Computed values

Ir(111) (clean surface), ordered monolayer of the carboxylic acid C13H10O2 (R-COOH → RCOO* + ½ H2, R = biphenyl-4-yl), Γ = 5.24 molecules nm⁻², 2/cell
functional: BEEF-vdW on rev-vdW-DF2 geometries
remark: not checked against measurements
work function of the uncoated surface: 5.72 eV

Al(111) (clean surface), ordered monolayer of the amine C6H7N (R-NH2 → RNH2*, R = phenyl), Γ = 3.63 molecules nm⁻², 1/cell
functional: r2SCAN+rVV10 on rev-vdW-DF2 geometries
remark: not checked against measurements
work function of the uncoated surface: 4.17 eV

bare TiN(100), ordered monolayer of the phosphonic acid C11H23O3P (R-PO(OH)2 → RPO3H* + ½ H2, R = undec-10-enyl), 3.2 molecules per nm², 2 per cell
functional: optB88-vdW on rev-vdW-DF2 geometries
remark: not checked against measurements; noisy by about 0.05 eV
work function of the uncoated surface: 3.19 eV

Cu(100) (clean surface), ordered monolayer of the phosphonic acid C11H26NO3P (R-PO(OH)2 → RPO3H* + ½ H2, R = 11-aminoundecyl), Γ = 4.51 molecules nm⁻², 2/cell
functional: optB88-vdW on rev-vdW-DF2 geometries
remark: not checked against measurements; noisy by about 0.05 eV
work function of the uncoated surface: 4.85 eV